SiC [F-43m, #216], substitutional Ge on the Si site at the Si-core 90° Shockley partial, Burgers vector 1/6⟨112⟩, line along ⟨110⟩, glide plane (111), core structure: glide set, with the double-period reconstruction, one defect per 12.3 Å of line; r2SCAN (remark: this method missed its lab check in Si); binding energy to the dislocation in charge state 0 (positive = attractive) 0.30 eV
InP [F-43m, #216], Si_P substitutional defect at a 30° Shockley partial with In core, Burgers vector 1/6⟨112⟩, line along ⟨110⟩, glide plane (111), core structure: glide set, with its core atoms paired along the line, one defect per 16.7 Å of line; r2SCAN (remark: this method missed its lab check in Si); binding energy to the dislocation in charge state 0 (positive = attractive) 0.75 eV
GaSb [F-43m], C on Sb's site at the Ga core of the 30° Shockley partial, Burgers vector 1/6⟨112⟩, line along ⟨110⟩, glide plane (111), core structure: glide set, with its core atoms paired along the line, one defect per 17.3 Å of line; HSE06 on r²SCAN geometries (remark: the same calculation in r2SCAN missed its lab check in Si; includes the potential of a charged line, which depends on the cell; an electronic state is unsure); binding energy to the dislocation (positive = attractive) at a Fermi level 0.1 eV above the VBM 0.30 eV; binding energy to the dislocation (positive = attractive) at a Fermi level 0.69 eV above the VBM 0.30 eV
Si [Fd-3m], S on Si's site at the 90° Shockley partial, Burgers vector 1/6⟨112⟩, line along ⟨110⟩, glide plane (111), core structure: glide set, with the double-period reconstruction, one defect per 15.4 Å of line; r2SCAN (remark: this method missed its lab check); binding energy to the dislocation (positive = attractive) at a Fermi level 0.07 eV above the VBM 0.80 eV; binding energy to the dislocation (positive = attractive) at a Fermi level 0.59 eV above the VBM 1.48 eV